Computed values

bare NiSi(010), in the setting Pnma, whose b is the shortest axis, surface Si atom (bonded to 4 Ni and Si, and to Cl of the adsorbate; 0.1 Å above the adsorbate-free surface's top heavy atom) beside intact adsorbed MoOCl4, coverage 0.89 per nm² | r²SCAN ΔSCF on r²SCAN+rVV10 geometries (remark: its lab check passed, but had no case like this; the thin slab distorts; the surface is metastable, as it has a lower form; at best metastable, as a reacted form is lower) | Si 2p3/2 BE (vs. EF, one-point calibration to experiment) 99.85 eV | binding energy offset of the silicon 2p3/2 photoemission peak from the substrate's own peak 0.29 eV | initial-state part of BE(Si 2p3/2) − BE(substrate Si 2p3/2) 0.21 eV | Si 2p3/2 final-state shift vs. the substrate line 0.08 eV
Si(100)-(2×1) with the dangling bond of every dimer atom saturated by one Cl, surface Si atom (bonded to Cl and 3 Si; 1.9 Å below the surface's top heavy atom; one of 8 alike) | r²SCAN ΔSCF on r²SCAN+rVV10 geometries | vacuum-referenced Si 2p3/2 core-level binding energy calibrated against one experimental peak 105.80 eV | binding energy offset of the silicon 2p3/2 photoemission peak from the substrate's own peak 0.87 eV | initial-state part of BE(Si 2p3/2) − BE(substrate Si 2p3/2) 0.64 eV | Si 2p3/2 final-state shift vs. the substrate line 0.23 eV
α-cristobalite SiO2(101) with 4.9 Si-CH3 per nm², surface Si atom (bonded to 3 O, and to O of the adsorbate; 2.1 Å below the adsorbate-free surface's top heavy atom) beside reacted acetylacetone (enol) (turned into C6H11O2 (with CH3 from the slab, on Si)), coverage 0.61 per nm² | r²SCAN ΔSCF on r²SCAN+rVV10 geometries (remark: its lab check passed, but had no case like this; other products may be lower) | EB(Si 2p3/2) (adsorbate-free surface E_vac = 0, calibrated to one experimental line) 107.56 eV | binding energy offset of the silicon 2p3/2 photoemission peak from the substrate's own peak 0.10 eV | initial-state part of BE(Si 2p3/2) − BE(substrate Si 2p3/2) 0.14 eV | Si 2p3/2 final-state shift vs. the substrate line -0.04 eV
Ru(0001) surface with a 1/4 ML p(2×2) oxygen adlayer in hcp hollow sites, Si atom (bonded to N and 3 C) of intact adsorbed trimethyl(pyrrolidino)silane, surface coverage 0.99 nm⁻² | RPBE ΔSCF on r²SCAN+rVV10 geometries (remark: its lab check passed, but had no case like this; the hole is probably overscreened in this small cell) | Si 2p3/2 BE (vs. EF, one-point calibration to experiment) 100.55 eV